CsCl (Pm-3m): theory against experiment

C44. Calculations give 23.56 GPa with PET-MAD-S 1.6 (machine-learned potential), 7.81 GPa with PBE+D3(BJ) and 13.87 GPa with DFT (LDA). Experiment gives 8 GPa (CsCl structure, single crystal, 298 K, adiabatic, ultrasonic), 8.04 GPa (CsCl type, single crystal, 298 K, adiabatic) and 8.07 GPa.

Bulk modulus. Calculations give 26.13 GPa with PET-MAD-S 1.6 (machine-learned potential), 16.86 GPa with PBE+D3(BJ) and 24.89 GPa with DFT (LDA). In the lab it is 17.1 GPa (isothermal, static compression).

Electronic dielectric constant. Calculations give 2.74 with DFT-PBE and 3.155 with DFT (LDA). Experiment gives 2.62 and 2.6 (CsCl type, infrared reflectivity oscillator fit).